Simulation summary

[r2SCAN meta-GGA] largely disordered Ba3Lu deposited on a-ZrO2, with 4.5 O/nm² at the interface (remark: a learned potential made the glass): work function of the parted electrode = 2.658 eV
[r2SCAN meta-GGA] V3Si/SiGe(100) interface: interface energy = 1.06 J/m²
[r2SCAN meta-GGA] MgY/SiGe(100) interface: interface energy = -1.14 J/m²
[r2SCAN+rVV10 with HSE06 band edges] cubic InAs(110)/orthorhombic SrN6(011) heterointerface: valence offset (film less substrate) = 2.37 eV, conduction offset (film less substrate) = -2.25 eV
[r2SCAN meta-GGA] PdBi2/InAlAs2(001) interface: interface energy = 0.75 J/m²
[r2SCAN meta-GGA] Pb3Ca deposited on a-HfSiO4 (remark: a learned potential made the glass): work function of the parted electrode = 2.868 eV, unrelaxed work of separation = 1.099 J/m²
[r2SCAN+rVV10] Fm-3m Mg2Sn(111) on R-3m SnSb2Te4(0001): work of separation = 0.46 J/m², shortest distance across = 2.88 Å, interface dipole = -0.69 eV
[r2SCAN meta-GGA] Mo3Os on Si(111): interface energy = 0.31 J/m²
[r2SCAN+rVV10 with HSE06 band edges] film of tetragonal Sn(110) on hexagonal CaTa4O11(10-12) (remark: this method failed a lab check: a barrier's change between two metals on one substrate): electron barrier = 0.97 eV, hole barrier = 3.99 eV
[r2SCAN+rVV10] cubic antiperovskite K3AuO(110) on top of K2NiF4-type Ba2ZrS4(001): work of separation = 0.73 J/m², shortest distance across = 2.39 Å, interface dipole = -2.81 eV
[r2SCAN+rVV10] hexagonal VB2(10-11) on top of hexagonal WC(10-11): work of separation = 6.22 J/m², shortest distance across = 2.22 Å, contact potential = 0.55 eV
[r2SCAN+rVV10] hexagonal Dy(0001) on top of cubic Nb3Pt(111): work of separation = 3.70 J/m², shortest distance across = 2.75 Å, contact potential = -0.68 eV
[r2SCAN+rVV10] orthorhombic Cu3Sn(100) on top of monoclinic Ta2O5(100): shortest distance across = 2.07 Å, interface dipole = 0.07 eV
[r2SCAN+rVV10] Fm-3m Rh(110) on F-43m AlP(110): shortest distance across = 2.15 Å, interface dipole = -0.32 eV
[r2SCAN+rVV10 with HSE06 band edges] Fm-3m Ca(111) on R-3m YOF(0001) (remark: this method failed a lab check: a barrier's change between two metals on one substrate): electron barrier = 1.18 eV, hole barrier = 5.48 eV
[r2SCAN meta-GGA] Ag3Rh deposited on a-ZrO2 (remark: a learned potential made the glass): work function of the parted electrode = 4.232 eV, unrelaxed work of separation = 0.568 J/m²
[r2SCAN+rVV10] W(110) on Sr-ended SrHfO3(010) (orthorhombic perovskite structure) (remark: this method failed a lab check: a work of adhesion's change between two substrates): work of separation = 1.21 J/m², work of adhesion (at most twice the metal's surface energy) = 1.21 J/m², contact angle = 134 degrees
[r2SCAN+rVV10] P4/nmm ZrSiS(001) on R-3m Sb2Te3(0001) (remark: this method failed a lab check: work of separation): work of separation = 0.34 J/m²
[r2SCAN+rVV10 with HSE06 band edges] orthorhombic SiS2(010)/TiO2(112) [I41/amd] heterointerface: valence offset (film less substrate) = 1.43 eV, conduction offset (film less substrate) = 1.71 eV
[r2SCAN+rVV10 with HSE06 band edges] ZrO2(001) (baddeleyite type) covered by Al(001): electron barrier = 0.83 eV [expt.: Al on ZrO2: Schottky barrier for electrons 1.6 eV (film, internal photoemission)]
[r2SCAN+rVV10] cubic GaSb(110)/cubic InAs(110) heterointerface, coincidence cell 2 (remark: this method missed its lab check): valence offset (film less substrate) = 0.61 eV, conduction offset (film less substrate) = 0.88 eV [expt.: the interface of GaSb with InAs: valence band offset 0.51 eV (in size, InAs grown on GaSb); the interface of InAs with GaSb: conduction band offset 0.88 eV (GaSb's edge is the higher, 300 K)]
[HSE06 with r2SCAN's spin-orbit shift] vertical WSeS/PtTeSe heterostructure of monolayers: calculated lower sheet's gap = 1.131 eV, calculated upper sheet's gap = 1.904 eV
[r2SCAN+rVV10 with HSE06 band edges] cubic Rb2PbCl6(111)/hexagonal MoTe2(0001) heterointerface: valence offset (film less substrate) = -1.89 eV, conduction offset (film less substrate) = -0.82 eV
[r2SCAN meta-GGA] ZrRh3/AlN(0001) interface: interface energy = 1.94 J/m²
[HSE06 + spin-orbit coupling] Ge/Al0.25Ga0.75As0.0625P0.625Sb0.3125 on GaAs(110) (remark: this method failed a lab check: barrier for electrons): electron barrier from the first layer into the second = 0.206 eV
[r2SCAN+rVV10 with HSE06 band edges] rhombohedral MgPdF6(0001)/cubic CaF2(111) heterointerface: valence offset (film less substrate) = -0.73 eV, conduction offset (film less substrate) = -5.99 eV
[r2SCAN+rVV10] Si3N4(0001) (α-silicon nitride type) covered by Co(0001) (remark: this method failed its lab check): work of separation = 2.53 J/m², work of adhesion (at most twice the metal's surface energy) = 2.53 J/m², contact angle = 90 degrees
[r2SCAN+rVV10] cubic TaN(100) on top of zircon-type HfSiO4(110) (remark: this method failed a lab check: work of separation): work of separation = 1.48 J/m²
[r2SCAN meta-GGA] tellurium replacing silicon at the interface between TiSi(001) and Si(111), 1.95×10¹⁴ per cm² (remark: a lone dopant may differ; an idealized interface; this method failed its lab check): electron barrier = 0.08 eV, hole barrier = 0.69 eV
[r2SCAN+rVV10] hexagonal Zr5Si3(10-10) on top of P-AuBr(001) (remark: this method failed a lab check: work of separation): work of separation = 2.56 J/m²
[r2SCAN meta-GGA] HfRu on 3C-SiC(110): interface energy = 1.52 J/m²
[r2SCAN+rVV10] Fd-3m SrPd2(100) on Cmcm AgCuS(010) (remark: this method failed a lab check: work of separation): work of separation = 2.19 J/m²